{"formula": "Pb4Al2TaNbO12", "sg": "I4/mmm, no. 139", "xc": "LDA", "remark": "doubtful: it includes the strain energy of another functional's geometry", "ΔE_f [eV atom⁻¹]": -2.67}
{"formula": "HgSnSeTe", "sg": "P-6m2, no. 187", "xc": "SCAN", "remark": "doubtful: it includes the strain energy of another functional's geometry", "ΔE_f [eV atom⁻¹]": -0.04}
{"formula": "Sc2O3", "sg": "C2/m", "experiment": "Sc2O3 (Ia-3): formation enthalpy = -3.9565 eV/atom (298 K)", "xc": "PBEsol", "ΔE_f [eV atom⁻¹]": -3.56}
{"formula": "Co2Ni2SiGe", "sg": "Pm, no. 6", "xc": "revPBE", "remark": "doubtful: it includes the strain energy of another functional's geometry", "ΔE_f [eV atom⁻¹]": -0.29}